Computed values

With rev-vdW-DF2, we obtain for AlPS<sub>4</sub> in No. 23 (remark: without LO-TO splitting) a maximum zone-center phonon frequency (no LO-TO splitting) of 564 cm-1.
Calculations on PdScAs in No. 216 with PET-OMAD-S (machine-learned potential) (remark: without LO-TO splitting) yield a maximum zone-center phonon frequency (no LO-TO splitting) of 230 cm-1.
Calculations on PbBrI in No. 166 with SevenNet-0+D3(BJ) (machine-learned potential) (remark: without LO-TO splitting) yield a maximum zone-center phonon frequency (no LO-TO splitting) of 116 cm-1.
Calculations on TaAu in P4/nmm with PET-OMAD-S (machine-learned potential) (remark: without LO-TO splitting) yield a maximum zone-center phonon frequency (no LO-TO splitting) of 175 cm-1.
With PET-OMat-S (machine-learned potential), we obtain for CuCo<sub>3</sub>NbTa in No. 160 (under biaxial strain of +3% in the (0001) plane, other dimensions fixed) (remark: without LO-TO splitting) a maximum zone-center phonon frequency (no LO-TO splitting) of 345 cm-1.
Calculations on Ni<sub>3</sub>Ca<sub>2</sub>As in No. 166 (in the unit cell of Ca<sub>2</sub>Rh<sub>3</sub>As) with HSE (remark: without LO-TO splitting) yield a maximum zone-center phonon frequency (no LO-TO splitting) of 230 cm-1.
Calculations on Nb<sub>2</sub>Mg<sub>2</sub>Se<sub>7</sub> in No. 12 with r²SCAN (remark: without LO-TO splitting) yield a maximum zone-center phonon frequency (no LO-TO splitting) of 308 cm-1.
Calculations on IrKS<sub>2</sub> in No. 164 with r²SCAN (remark: without LO-TO splitting) yield a maximum zone-center phonon frequency (no LO-TO splitting) of 347 cm-1.
Calculations on Al<sub>3</sub>Mo in No. 194 with HSE (remark: without LO-TO splitting) yield a maximum zone-center phonon frequency (no LO-TO splitting) of 389 cm-1.
Calculations on TiZr<sub>2</sub>GeO<sub>8</sub> in No. 44 with GGA-PBEsol (remark: without LO-TO splitting) yield a maximum zone-center phonon frequency (no LO-TO splitting) of 796 cm-1.
Calculations on ZnHg<sub>2</sub>SeTe<sub>2</sub> in No. 44 (at p = 3 GPa) with r²SCAN (remark: without LO-TO splitting) yield a maximum zone-center phonon frequency (no LO-TO splitting) of 194 cm-1.
Calculations on ordered Zn<sub>0.25</sub>Hg<sub>0.75</sub>Te in No. 38 with PET-OMat-S (machine-learned potential) (remark: without LO-TO splitting) yield a maximum zone-center phonon frequency (no LO-TO splitting) of 149 cm-1.
Calculations on Cu3Au-type Mn<sub>3</sub>Ge (under biaxial strain of +2% in the (001) plane, other dimensions fixed) with r²SCAN (remark: without LO-TO splitting) yield a maximum zone-center phonon frequency (no LO-TO splitting) of 249 cm-1.
With r2SCAN+D4, we obtain for RbIO<sub>3</sub> in No. 160 (in the unit cell of CsIO<sub>3</sub>) (remark: without LO-TO splitting) a maximum zone-center phonon frequency (no LO-TO splitting) of 762 cm-1.
With PET-OMAD-S (machine-learned potential), we obtain for AuSrAs in No. 194 (in the unit cell of SrAgAs) (remark: without LO-TO splitting) a maximum zone-center phonon frequency (no LO-TO splitting) of 161 cm-1.
With HSE06+D3(BJ), we obtain for ZrSnS2Te2 in P3m1 (remark: without LO-TO splitting) a maximum zone-center phonon frequency (no LO-TO splitting) of 319 cm-1.
Calculations on ScAu5 in P-62m with GGA-PBEsol (remark: without LO-TO splitting) yield a maximum zone-center phonon frequency (no LO-TO splitting) of 206 cm-1.
Calculations on In<sub>2</sub>NP in No. 160 with GGA-PBEsol (remark: without LO-TO splitting) yield a maximum zone-center phonon frequency (no LO-TO splitting) of 524 cm-1.
Calculations on beta-CuPd with DFT-LDA (remark: without LO-TO splitting) yield a maximum zone-center phonon frequency (no LO-TO splitting) of 229 cm-1.
Experiment gives unstrained CdSe (zincblende, F-43m) a zone-centre TO phonon of 169 cm⁻¹ (300 K). Calculations on zinc-blende CdSe in F-43m (-3% biaxial strain in the (110) plane) with BLYP (remark: without LO-TO splitting) yield a maximum zone-center phonon frequency (no LO-TO splitting) of 157 cm-1.
With GGA-PBEsol, we obtain for Ga<sub>2</sub>AgCuS<sub>2</sub>Se<sub>2</sub> in No. 1 (remark: without LO-TO splitting) a maximum zone-center phonon frequency (no LO-TO splitting) of 338 cm-1.
With PET-MAD-S 1.6 (machine-learned potential), we obtain for Ga<sub>2</sub>MgGeN<sub>4</sub> in No. 121 (remark: without LO-TO splitting) a maximum zone-center phonon frequency (no LO-TO splitting) of 723 cm-1.
Calculations on Al<sub>3</sub>PBi<sub>2</sub> in No. 156 with DFT-LDA (remark: without LO-TO splitting) yield a maximum zone-center phonon frequency (no LO-TO splitting) of 415 cm-1.
Calculations on RuCo<sub>2</sub>Si<sub>2</sub> in No. 139 with HSE (remark: without LO-TO splitting) yield a maximum zone-center phonon frequency (no LO-TO splitting) of 555 cm-1.
Calculations on Cd6STe5 in P-3m1 with GGA-PBEsol (remark: without LO-TO splitting) yield a maximum zone-center phonon frequency (no LO-TO splitting) of 180 cm-1.
With r²SCAN, we obtain for ZnCuTiMg in No. 216 (at p = 20 GPa) (remark: without LO-TO splitting) a maximum zone-center phonon frequency (no LO-TO splitting) of 360 cm-1.
Calculations on As4Te4SeS in P2/m with r2SCAN+D3(BJ) (remark: without LO-TO splitting) yield a maximum zone-center phonon frequency (no LO-TO splitting) of 229 cm-1.
With HSE, we obtain for TlRb<sub>2</sub>I<sub>3</sub> in No. 71 ((001) plane strained biaxially by -0.75%) (remark: without LO-TO splitting) a maximum zone-center phonon frequency (no LO-TO splitting) of 84 cm-1.
With HSE12, we obtain for Cu<sub>7</sub>Co in No. 225 (remark: not the ground state; doubtful; without LO-TO splitting) a maximum zone-center phonon frequency (no LO-TO splitting) of 246 cm-1.
Calculations on AlSr<sub>2</sub>O<sub>3</sub>H in No. 107 with r²SCAN (remark: without LO-TO splitting) yield a maximum zone-center phonon frequency (no LO-TO splitting) of 950 cm-1.
With PBEsol+D3, we obtain for Na2SrPbI6 in R3 (remark: without LO-TO splitting) a maximum zone-center phonon frequency (no LO-TO splitting) of 166 cm-1.
With PET-MAD-S 1.6 (machine-learned potential), we obtain for IrRuTiMg in No. 216 (under biaxial strain of +2% in the (111) plane, other dimensions fixed) (remark: without LO-TO splitting) a maximum zone-center phonon frequency (no LO-TO splitting) of 321 cm-1.